compound; space group; system; method; remark; result; expt.
L12 Ag₃In; -; neutral Ag-on-In antisite, 32-atom cell; DFT-r2SCAN; doubtful; mean density of states in a window of roughly ±0.4 eV centred on EF 0.282 states/eV per atom; -
HfZrSe₄; P2₁/m; (010) slab, 4.0 Å film; DFT-PBEsol; -; valence band maximum below the vacuum level 5.88 eV; -
diindium trioxide; C2/m; (100) slab, 5.8 Å film; PW91; -; E_vac − E_CBM 5.52 eV; In2O3 (Ia-3): electron affinity 4.5 eV
scheelite lanthanum orthoniobate; -; (001) slab, 11.5 Å film; DFT-PBEsol; -; valence band maximum below the vacuum level 6.90 eV; -
layered hexagonal aluminium nitride; P6₃/mmc; (101̄0) slab, 17.2 Å film; PBE0@PBE; -; valence band maximum below the vacuum level 5.74 eV; AlN (P63mc): ionisation energy 9.5 eV (air-exposed epitaxial film, unchanged after sputter and anneal, synchrotron ARUPS)
marcasite FeTe2; Pnnm; (001) surface, 5.8 Å film; PET-MAD-S 1.6 (machine-learned potential); -; surface energy 1.06 J m-2; -
AlCo₃; Pm3̄m; -; DFT-PBE; -; magnetic moment per atom 0.84 μB per atom; -
TiAl₂; -; thin film exposing the (001) face, about 12 Å thick, with Si for the outermost Al; DFT-PBEsol; -; work function 3.97 eV; -